Cp2MoH2-exposed amorphous TiO2 (4.1 OH·nm⁻²) carrying O-MoH(C5H5)2* from reaction with O-H*, with H2 released, reaction MoH(C5H5)2* + H2 → MoH2(C5H5)* + CpH, slab cell with a surface area of 1.46 nm² | optB88-vdW//r²SCAN+rVV10 (remark: not checked against measurements; a lower path may exist; one patch of a glass that a learned potential made; the adsorbed and transition states count from slightly different forms of the surface; the reference surface relaxed to a lower form; the surface rearranged as it relaxed) | transition-state energy relative to the adsorbed state: 1.67 eV
bare W(110), reaction HfCl4 → HfCl3* + Cl* at a full inhibitor layer of phenol (bound by phenol → C6H5O* + ½ H2; 2.7 per nm²), 1.48 nm² cell, gas at 10 Pa | transition-state theory on rev-vdW-DF2//r²SCAN+rVV10 (remark: not checked against measurements; the product can fall back, so it assumes a further step that takes 1 s; with estimated vibrations) | lg(r_net / s⁻¹) per site, competing pathways excluded, T = 150 °C: -1.3 | lg(r_net / s⁻¹) per site, competing pathways excluded, T = 250 °C: -3.8 | lg(r_net / s⁻¹) per site, competing pathways excluded, T = 350 °C: -5.4
a-HfO2 slab with 6.7 surface OH per nm², tetrakis(dimethylamido)hafnium adsorbed on a full inhibitor layer of CF3C2H4SH (bound by CF3C2H4SH + OH* → C3H4SF3* + H2O; 3.3 per nm²), less one molecule per cell,, slab cell with a surface area of 1.19 nm² | ωB97M-V//r²SCAN+rVV10 (remark: not checked against measurements; one patch of a glass that a learned potential made) | molecular adsorption energy, E(surface + molecule) − E(surface) − E(molecule): -1.07 eV
a-SiO2 slab with 4.1 surface OH per nm², reaction Mo(CO)6 → Mo(CO)5* + CO at a full inhibitor layer of (dimethylamino)dimethyl(octyl)silane (bound by SiMe2(nOct)(NMe2) + H* → SiC10H23* + C2H7N; 2.8 per nm²), supercell area 1.45 nm², p_gas = 10 Pa | transition-state theory on optB88-vdW//r²SCAN+rVV10 (remark: not checked against measurements; a higher saddle may lie on the way; an unconfirmed saddle; one patch of a glass that a learned potential made; the separated products may be too high; the slab has a lower form; with estimated vibrations) | lg(r_net / s⁻¹) per site, competing pathways excluded, T = 150 °C: -24.5 | lg(r_net / s⁻¹) per site, competing pathways excluded, T = 250 °C: -19.9 | lg(r_net / s⁻¹) per site, competing pathways excluded, T = 350 °C: -16.7
amorphous Al2O3 with 7.2 OH per nm², trimethylindium adsorbed on a full inhibitor layer of (dimethylamino)trimethylsilane (bound by SiMe3(NMe2) + H* → SiC3H9* + C2H7N; 2.7 per nm²), less one molecule per cell,, 1.11 nm² cell, gas at 10 Pa | transition-state theory on rev-vdW-DF2//r²SCAN+rVV10 (remark: not checked against measurements; one patch of a glass that a learned potential made; the slab has a lower form; with estimated vibrations) | lg θ_eq for molecular adsorption at 250 °C, with no reactions considered: -5.5
pristine (100) surface of TiN, Mo(CO)6 adsorbed on a full inhibitor layer of iodoethane (bound by EtI → C2H5* + I*; 1.7 per nm²), slab cell with a surface area of 1.78 nm² | transition-state theory on rev-vdW-DF2//r²SCAN+rVV10 (remark: not checked against measurements; its electronic state is in doubt; with estimated vibrations) | Arrhenius activation energy E_a,des for desorption of the intact molecule, T = 250 °C: 1.05 eV | lg(k_des/s⁻¹), molecular desorption, T = 150 °C: 6.3 | lg(k_des/s⁻¹), molecular desorption, T = 250 °C: 8.7 | lg(k_des/s⁻¹), molecular desorption, T = 350 °C: 10.4
bare Cu(111), inhibitor layer of diethyl disulfide (bound by Et2S2 → 2 C2H5S*), 1.48 nm² cell | RPBE//r²SCAN+rVV10 (remark: r2SCAN+rVV10 missed its lab check on layers' densities and losses) | saturation uptake per unit area, until sites run out or further molecules gain over 1.3 eV less than the first: 2.7 molecules per nm²
Ru(0001) (clean surface), reaction Rh(acac)3 → C15H20O6Rh* + H* (by C-H scission; Rh(acac)3 = tris(acetylacetonato)rhodium) at a full inhibitor layer of aniline (bound by aniline → C6H6N* + ½ H2; 1.9 per nm²), less one molecule per cell,, supercell area 1.57 nm², p_gas = 10 Pa | transition-state theory on rev-vdW-DF2//r²SCAN+rVV10 (remark: not checked against measurements; with estimated vibrations) | Arrhenius E_a of the reaction from the adsorbed state at 250 °C: 0.26 eV | lg(k/s⁻¹) for the reaction starting from the adsorbed state, 250 °C: 10.6 | log10(k_rev/s⁻¹) at 250 °C: 7.4 | log10 of the probability of reaction per gas-surface collision at 250 °C: 0.0
bare Pt(111), reaction HfCp(NMe2)3 → Hf(C5H5)(NMe2)2* + NMe2* (HfCp(NMe2)3 = (cyclopentadienyl)tris(dimethylamido)hafnium), 1.07 nm² cell, gas at 10 Pa | transition-state theory on r²SCAN+rVV10 (remark: this method missed its lab check on sticking probabilities; crowded by its periodic images; its electronic state is in doubt; other bonds change too; the product can fall back, so it assumes a further step that takes 1 s; the saddle covers only part of the step; the saddle may be that of another motion) | lg(r_net / s⁻¹) per site, competing pathways excluded, T = 150 °C: 0.7 | lg(r_net / s⁻¹) per site, competing pathways excluded, T = 250 °C: 0.7 | lg(r_net / s⁻¹) per site, competing pathways excluded, T = 350 °C: 0.8 | lg(r_net / s⁻¹) per site, competing pathways excluded, T = 450 °C: 0.8
Si(100)-(2×1), with one H on each dimer atom, reaction Si-H* + MoOCl4 → Si-(MoOCl4·H)*, 1.18 nm² cell, gas at 10 Pa | transition-state theory on rev-vdW-DF2//r²SCAN+rVV10 (remark: this method missed its lab check on sticking probabilities; a higher saddle may lie on the way; an electron probably moves on adsorption; its electronic state is in doubt; with estimated vibrations) | lg(k/s⁻¹) for the reaction starting from the adsorbed state, 250 °C: 5.5
Mo(110) (clean surface), reaction MoO2Cl2 → MoO2Cl2* (between the inhibitors) at a full inhibitor layer of hexanethiol (bound by HexSH → C6H13S* + ½ H2; 5.9 per nm²), supercell area 1.54 nm², p_gas = 10 Pa | transition-state theory on rev-vdW-DF2//r²SCAN+rVV10 (remark: not checked against measurements; from a constrained structure, not a true saddle; other bonds change too; the inhibitors move aside, over an unknown barrier; the top may be a constrained point on the way into the layer; with estimated vibrations) | log10(k_rev/s⁻¹) at 400 °C: -17.1